Relaxed structures from a DFT study of Si on C's site near the interface of SiO2 on the polar faces of 4H-SiC (model 3)

They can include metastable forms and reference structures, such as a clean host or a free molecule. Learned potentials proposed many of the starting structures, and made any amorphous part.

A periodic cell (C181H16O124Si239, charge +1, net moment 1 μB), relaxed in HSE06:
560
Lattice="10.6704 11.089 0 -11.524 11.089 0 -0.2774 0.1456 26.3739" pbc="T T T"
Si 7.349 10.1 0.424
C 5.515 9.64 0.462
C 7.614 11.938 0.493
C 4.114 4.51 0.598
C 3.256 7.502 0.562
C 3.665 15.595 0.615
C 2.815 18.585 0.59
C 0 0.041 0.745
C 1.935 2.177 0.736
C -0.972 3.036 0.713
C 1.146 5.233 0.732
C -5.599 9.651 0.681
C -3.502 11.892 0.685
C -6.503 12.619 0.702
C 4.591 12.628 0.67
C -1.411 14.129 0.747
C -4.398 14.867 0.695
C 6.689 14.861 0.653
C -1.811 5.984 0.776
C -4.804 6.718 0.759
C 6.322 6.72 0.793
C 0.324 8.185 0.787
C -2.593 8.993 0.803
C -8.711 10.412 0.824
C 2.412 10.421 0.812
C -0.397 11.158 0.754
C 1.517 13.286 0.754
C 0.696 16.332 0.769
C -0.173 19.287 0.828
C -2.278 17.126 0.864
Si -1.332 1.284 1.22
Si 5.01 7.954 1.225
Si 4.209 10.882 1.2
Si 6.309 13.111 1.24
Si -7.822 13.844 1.225
Si 3.275 13.848 1.235
Si 0.723 3.511 1.325
Si -2.262 4.258 1.3
Si 2.855 5.749 1.253
Si -3.081 7.217 1.337
Si -6.103 7.948 1.302
Si -6.924 10.885 1.277
Si -1.762 12.368 1.286
Si -4.796 13.123 1.321
Si -2.696 15.356 1.349
Si -5.685 16.072 1.32
Si 5.402 16.078 1.295
Si 2.415 16.841 1.277
Si -0.115 6.467 1.359
Si 2.019 8.67 1.364
Si -0.878 9.456 1.404
Si -3.929 10.191 1.367
Si 0.286 14.6 1.353
Si -0.563 17.561 1.409
Si 1.565 19.757 1.38
C 8.306 9.084 1.517
Si -3.553 18.309 1.537
Si -1.361 20.56 1.492
Si -9.917 11.631 1.615
Si 1.197 11.641 1.617
Si 7.415 9.892 2.956
C 4.169 10.858 3.139
C 6.324 13.117 3.147
C -1.311 1.332 3.174
C 0.761 3.517 3.217
C -2.243 4.242 3.198
C 2.861 5.712 3.165
C -0.102 6.46 3.242
C -3.08 7.215 3.223
C -6.081 7.934 3.198
C 4.948 7.874 3.163
C 2.034 8.661 3.25
C -3.93 10.156 3.239
C -6.928 10.88 3.195
C -1.79 12.349 3.206
C -4.798 13.099 3.208
C -7.806 13.843 3.157
C 3.301 13.84 3.159
C 0.322 14.582 3.242
C -2.661 15.282 3.24
C -5.675 16.042 3.212
C 5.432 16.069 3.185
C 2.456 16.814 3.186
C -0.921 9.421 3.28
C -0.527 17.542 3.288
C 1.641 19.739 3.267
C -9.899 11.629 3.41
C 1.188 11.624 3.407
C -3.508 18.154 3.381
C -1.241 20.498 3.366
Si -2.636 2.518 3.824
Si 2.459 3.996 3.822
Si -0.53 4.74 3.849
Si -3.52 5.477 3.827
Si 4.542 6.166 3.823
Si -4.37 8.427 3.845
Si 3.736 9.14 3.847
Si -5.222 11.376 3.847
Si 5.799 11.461 3.807
Si -3.079 13.565 3.849
Si -6.096 14.322 3.825
Si 5.011 14.351 3.801
Si 2.033 15.084 3.832
Si 4.156 17.302 3.832
Si 0.355 1.831 3.898
Si 1.604 6.937 3.863
Si -1.373 7.694 3.873
Si -7.335 9.159 3.863
Si 0.764 9.878 3.94
Si -2.216 10.641 3.873
Si -8.171 12.133 3.882
Si 2.912 12.13 3.868
Si -0.115 12.874 3.911
Si -0.958 15.81 3.885
Si -3.949 16.454 3.913
Si 1.189 18.025 3.889
Si 6.608 8.13 3.982
Si -10.249 9.876 3.988
Si 9.16 10.762 3.991
Si -1.791 18.763 3.954
C 2.467 3.992 5.727
C -0.519 4.733 5.743
C -3.514 5.469 5.722
C 4.586 6.199 5.727
C -4.37 8.419 5.738
C 3.746 9.154 5.743
C -5.219 11.371 5.74
C 5.9 11.357 5.684
C -3.081 13.579 5.745
C 8.025 13.593 5.721
C -6.082 14.327 5.724
C 5.03 14.329 5.698
C 2.044 15.077 5.732
C 4.166 17.295 5.726
C 0.334 1.785 5.781
C 1.614 6.941 5.754
C -1.373 7.687 5.762
C 6.705 8.375 5.815
C -7.346 9.163 5.758
C 0.766 9.891 5.811
C -2.223 10.635 5.763
C 8.914 10.656 5.823
C -8.187 12.126 5.769
C 2.919 12.117 5.752
C -0.098 12.865 5.787
C -0.948 15.816 5.774
C -3.947 16.514 5.79
C 1.191 18.032 5.778
C -1.799 18.774 5.823
C -10.304 9.895 5.85
Si -2.225 4.242 6.348
Si 6.317 13.102 6.33
Si 5.448 16.063 6.34
Si -1.362 1.303 6.414
Si 0.766 3.513 6.385
Si 2.885 5.709 6.377
Si -0.092 6.458 6.383
Si -3.083 7.193 6.362
Si -6.073 7.925 6.372
Si 4.991 7.907 6.41
Si 2.041 8.657 6.404
Si -0.95 9.404 6.41
Si -3.935 10.138 6.37
Si 7.178 10.122 6.36
Si -6.918 10.884 6.386
Si 4.18 10.87 6.365
Si -9.896 11.64 6.419
Si 1.193 11.629 6.399
Si -1.803 12.356 6.389
Si -4.797 13.095 6.356
Si 3.327 13.849 6.358
Si -7.78 13.852 6.373
Si 0.34 14.589 6.393
Si -2.65 15.299 6.389
Si -5.665 16.046 6.372
Si 2.47 16.798 6.38
Si -0.509 17.537 6.416
Si -3.506 18.243 6.414
Si 1.637 19.745 6.433
Si -1.343 20.488 6.455
C -2.217 4.24 8.227
C -3.077 7.194 8.243
C 7.168 10.127 8.243
C 4.178 10.878 8.243
C -4.798 13.097 8.236
C 6.305 13.09 8.209
C 3.318 13.848 8.236
C 5.444 16.062 8.223
C -1.368 1.281 8.272
C 0.769 3.507 8.271
C 2.886 5.714 8.265
C -0.084 6.467 8.271
C -6.079 7.923 8.258
C 5.004 7.916 8.279
C 2.041 8.664 8.29
C -0.946 9.41 8.297
C -3.934 10.131 8.255
C -6.928 10.883 8.265
C -9.91 11.639 8.306
C 1.19 11.633 8.289
C -1.798 12.356 8.261
C -7.787 13.852 8.252
C 0.345 14.59 8.278
C -2.641 15.319 8.26
C -5.663 16.06 8.25
C 2.466 16.802 8.267
C -0.506 17.551 8.297
C -3.502 18.271 8.279
C 1.622 19.752 8.314
C -1.363 20.499 8.328
Si -3.932 3.743 8.821
Si -4.362 14.828 8.845
Si -0.095 0.053 8.945
Si 2.047 2.278 8.926
Si -0.941 3.004 8.88
Si 4.153 4.478 8.897
Si 1.184 5.232 8.912
Si -1.792 5.973 8.874
Si -4.781 6.702 8.861
Si 3.303 7.425 8.932
Si 0.334 8.187 8.941
Si -2.648 8.906 8.918
Si -5.645 9.648 8.885
Si 5.454 9.644 8.88
Si -8.629 10.394 8.926
Si 2.466 10.39 8.906
Si -0.526 11.135 8.929
Si -3.508 11.86 8.864
Si 7.592 11.86 8.856
Si -6.515 12.616 8.876
Si 4.586 12.613 8.857
Si 1.625 13.36 8.915
Si -1.365 14.076 8.886
Si 3.735 15.566 8.882
Si 0.766 16.315 8.923
Si -2.212 17.05 8.902
Si -5.214 17.784 8.883
Si 2.892 18.515 8.93
Si -3.069 19.99 8.93
Si -0.082 19.271 8.967
C -3.929 3.746 10.681
C -4.773 6.707 10.735
C 7.583 11.849 10.722
C -3.515 11.851 10.733
C 4.574 12.615 10.736
C -4.357 14.836 10.704
C -0.942 2.989 10.751
C 1.18 5.237 10.807
C -1.774 5.977 10.755
C 3.299 7.425 10.833
C -2.637 8.898 10.828
C -5.649 9.643 10.767
C 5.449 9.642 10.758
C -8.635 10.401 10.816
C 2.461 10.399 10.796
C -11.631 11.15 10.846
C -0.535 11.146 10.835
C -6.526 12.618 10.756
C -9.474 13.374 10.829
C 1.626 13.37 10.82
C -1.367 14.071 10.759
C -7.378 15.571 10.784
C 3.724 15.569 10.771
C 0.758 16.323 10.816
C -2.197 17.063 10.778
C -5.202 17.795 10.752
C 2.88 18.513 10.834
C -3.062 19.985 10.835
C 0.341 8.204 10.857
C -0.082 19.292 10.877
Si -2.212 4.242 11.3
Si -5.218 4.978 11.292
Si -4.798 13.102 11.283
Si 6.3 13.103 11.265
Si -2.637 15.325 11.316
Si -5.648 16.066 11.309
Si 0.743 3.514 11.411
Si -3.069 7.152 11.429
Si -6.066 7.912 11.387
Si 5.026 7.912 11.387
Si -3.937 10.132 11.386
Si 7.16 10.131 11.379
Si -6.917 10.887 11.395
Si 4.175 10.885 11.376
Si -9.911 11.646 11.443
Si 1.185 11.643 11.43
Si -1.852 12.373 11.428
Si 9.244 12.379 11.423
Si 0.32 14.598 11.412
Si -3.496 18.239 11.443
Si 2.873 5.696 11.478
Si -0.084 6.473 11.457
Si -9.038 8.692 11.499
Si 2.052 8.693 11.487
Si -0.943 9.432 11.51
Si -7.759 13.863 11.473
Si 3.341 13.861 11.459
Si 2.453 16.784 11.476
Si -0.505 17.56 11.474
Si -1.369 20.522 11.521
C -2.186 4.255 13.119
C -5.238 4.987 13.104
C -4.804 13.085 13.089
C 6.292 13.085 13.07
C -2.611 15.342 13.134
C -5.666 16.076 13.12
C 7.143 10.109 13.247
C 0.712 3.523 13.287
C -6.062 7.881 13.257
C 5.031 7.883 13.255
C -3.95 10.108 13.258
C -6.897 10.885 13.277
C 4.189 10.883 13.252
C -9.913 11.682 13.321
C 1.182 11.681 13.309
C 9.186 12.394 13.343
C 0.287 14.61 13.288
C 2.865 5.679 13.431
C -0.06 6.489 13.371
C -3.066 7.104 13.351
C -9.008 8.725 13.43
C 2.084 8.727 13.416
C -1.91 12.389 13.35
C -7.724 13.872 13.448
C 3.374 13.872 13.434
C 2.443 16.767 13.43
C -0.483 17.578 13.387
C -3.493 18.194 13.363
C -0.937 9.46 13.467
C -1.367 20.552 13.476
Si 5.895 11.42 13.743
Si 0.24 1.801 13.835
Si -2.814 2.656 13.84
Si -4.35 8.35 13.834
Si 6.743 8.353 13.834
Si -5.188 11.423 13.777
Si -0.184 12.888 13.834
Si -0.583 4.764 13.883
Si -3.559 5.263 13.862
Si 4.633 6.143 13.856
Si 3.858 9.165 13.949
Si -8.158 12.115 13.917
Si 2.936 12.115 13.901
Si -3.239 13.743 13.855
Si -5.871 14.39 13.883
Si 5.226 14.389 13.867
Si -1.006 15.852 13.893
Si -3.985 16.352 13.876
Si 4.211 17.228 13.852
Si 2.391 3.917 14.035
Si 1.649 7.002 14.024
Si -1.38 7.684 14.002
Si -7.231 9.162 13.961
Si -2.313 10.66 13.993
Si 8.777 10.666 13.987
Si 1.968 15.005 14.032
Si 1.229 18.089 14.037
Si -1.806 18.774 14.014
Si -10.286 9.998 14.066
Si 0.81 9.998 14.057
C -3.934 3.728 15.08
C -4.359 14.818 15.096
O 0.084 1.882 15.444
O 5.997 11.636 15.354
O -5.043 11.656 15.39
O -0.334 12.971 15.444
O -0.891 4.841 15.512
O -6.241 5.937 15.461
O 4.849 5.954 15.466
H -1.399 7.655 15.484
O -4.376 8.247 15.457
O 6.709 8.263 15.457
O -8.099 11.934 15.538
O 2.995 11.938 15.522
O -1.315 15.932 15.523
H -1.825 18.748 15.496
O -6.849 9.144 15.587
O 4.232 9.15 15.577
O -2.622 10.673 15.627
O 8.447 10.696 15.616
O 2.049 3.642 15.664
O 1.754 7.214 15.656
O -10.085 10.254 15.707
O 1.013 10.258 15.699
O 1.628 14.734 15.661
O 1.344 18.297 15.671
H -3.933 3.721 16.164
H -4.358 14.813 16.181
Si 7.091 11.117 16.419
Si 1.01 2.66 16.508
Si -5.528 8.741 16.48
Si 5.553 8.757 16.476
Si -3.961 11.099 16.456
Si 0.588 13.753 16.508
Si -9.131 11.268 16.588
Si 1.968 11.273 16.577
Si -0.584 4.896 17.099
Si 4.697 6.071 17.059
Si -1.007 15.986 17.109
Si 4.283 17.139 17.055
Si 1.848 6.787 17.213
Si 1.435 17.865 17.229
O -4.779 9.944 17.266
O 6.3 9.965 17.257
O -9.826 12.548 17.321
O 1.279 12.552 17.319
O 7.425 12.344 17.391
O 0.008 3.445 17.503
O 0.584 5.892 17.492
O 3.164 5.914 17.476
O -5.869 7.528 17.489
O 5.214 7.55 17.492
O -3.569 12.26 17.49
O -0.414 14.534 17.506
O 0.164 16.978 17.502
O 2.751 16.987 17.482
O -8.389 10.549 17.812
O 2.715 10.559 17.801
O 5.072 15.945 17.775
O -6.043 15.969 17.786
O -1.765 5.492 18.037
O -2.189 16.586 18.046
O 1.803 7.891 18.389
O 1.394 18.958 18.419
Si 7.146 12.773 18.898
O -4.532 14.261 18.945
Si -3.916 12.773 18.961
O 6.597 14.285 19.015
Si -5.821 15.199 19.183
Si 5.287 15.214 19.196
Si -1.492 6.323 19.43
O -0.609 7.697 19.384
Si -8.542 10.562 19.423
Si 2.57 10.558 19.411
O -1.024 18.763 19.419
Si -1.923 17.399 19.451
O 6.066 11.789 19.613
O -7.084 14.288 19.623
O 4.018 14.308 19.633
Si 0.889 8.257 19.687
O -4.967 11.776 19.698
O 8.564 12.653 19.668
Si 0.474 19.331 19.712
O -9.961 9.852 19.827
O 1.143 9.864 19.82
O -2.546 12.813 19.823
O -2.954 6.757 19.933
O 3.806 9.616 19.887
O -7.29 9.664 19.936
O -3.382 17.833 19.968
O 2.648 12.047 20.065
O -8.496 12.06 20.05
O -5.118 5.261 20.309
O -5.528 16.303 20.323
O -0.728 5.288 20.426
O -1.178 16.339 20.433
O -5.248 7.916 20.475
O 5.84 7.864 20.531
Si -4.34 6.61 20.732
Si -7.703 13.291 20.749
Si 3.411 13.303 20.759
Si -4.764 17.65 20.771
Si 4.741 8.947 21.018
Si -6.338 8.97 21.037
O 1.328 7.641 21.132
Si 5.845 11.715 21.223
O 0.927 18.743 21.166
Si -5.254 11.714 21.301
Si 8.664 12.744 21.267
Si -2.517 12.891 21.43
O -6.521 12.646 21.647
O 4.625 12.682 21.641
O -1.625 3.143 21.688
O 5.544 10.196 21.689
Si -0.767 4.488 21.824
O -5.526 10.186 21.758
O -8.623 14.155 21.752
O 2.476 14.155 21.765
O 9.763 11.733 21.879
O 7.211 12.299 21.871
O -2.204 14.393 21.909
Si -1.22 15.673 21.898
O -7.288 8.143 22.041
O 3.761 8.167 22.031
O -1.418 11.883 22.04
O -3.953 12.376 22.003
O 2.782 5.717 22.052
O 2.337 16.804 22.096
O -3.975 6.455 22.303
Si 2.43 7.286 22.259
O -4.394 17.461 22.342
Si 2.034 18.386 22.291
O 0.682 4.184 22.444
O 0.228 15.257 22.447
Si 2.285 4.282 22.608
Si 1.831 15.361 22.622
O -1.558 5.383 22.889
O -1.857 16.766 22.903
O 8.725 9.658 23.061
O -2.375 9.739 23.257
Si 9.496 11.069 23.318
Si -2.894 6.057 23.418
Si -1.61 11.151 23.455
Si -3.297 17.169 23.479
O 1.954 7.553 23.826
O 1.594 18.707 23.857
O 6.195 8.765 24.073
O -11.291 11.002 24.115
O -0.139 11.083 24.115
O 2.718 4.231 24.188
O -2.357 7.359 24.188
Si 7.809 8.893 24.154
O 8.561 12.011 24.234
O 2.214 15.304 24.213
O -3.089 18.523 24.343
Si -3.01 8.791 24.402
O -4.612 8.638 24.54
O -2.497 11.984 24.508
O 6.792 13.694 24.514
O -3.748 16.061 24.543
O -3.559 5.169 24.567
O 3.758 9.191 24.589
O 5.822 11.275 24.567
O 4.757 15.145 24.635
O -6.23 15.292 24.613
O -7.115 9.101 24.696
O -5.132 11.117 24.688
O -4.411 13.552 24.687
O 4.064 6.459 24.759
O 3.633 17.485 24.774
Si 5.212 9.777 24.927
Si -7.932 7.735 25.05
Si 3.096 7.751 25.01
Si 7.144 12.214 24.978
Si 3.917 4.869 25.096
Si 3.43 15.908 25.117
Si -5.697 9.679 25.201
Si -3.946 12.116 25.209
Si -4.763 15.009 25.212
Si 6.269 15.046 25.176
O 7.943 9.827 25.455
Si -10.738 11.457 25.555
Si 0.376 11.51 25.57
O 1.333 1.938 25.717
O 0.928 13.075 25.731
O -2.528 9.43 25.799
O -9.39 10.528 25.791
O 1.714 10.567 25.792
H 4.307 12.781 25.946
H -1.21 3.216 25.989
H 0.81 5.372 26.008
H -5.058 6.864 26.039
H -6.761 12.747 25.978
H -1.651 14.295 26.024
H 0.358 16.474 26.046
H -2.054 6.154 26.06
H 6.172 6.864 26.078
H 0.041 8.342 26.065
H -2.568 17.331 26.15
H -0.462 19.434 26.104
